Calculated properties

Compound, System, Theory, Remark, Hf 4f7/2 chemical shift referenced to the substrate's own Hf 4f7/2 line [eV], ΔBE_initial(Hf 4f7/2) vs. substrate peak [eV], Core-hole screening contribution to the Hf 4f7/2 BE shift relative to the substrate signal [eV]
hydroxylated (-111) surface of monoclinic HfO2 with 2.3 terminal and 2.3 bridging OH groups per nm², "surface Hf atom (bonded to 6 O, and to C of the adsorbate; 1.9 Å below the adsorbate-free surface's top heavy atom) beside intact adsorbed GaEt3, coverage 0.76 per nm²", r²SCAN ΔSCF on r²SCAN+rVV10 geometries, "its lab check passed, but had no case like this; less sure for a transition metal in a compound", 0.14, 0.14, 0.00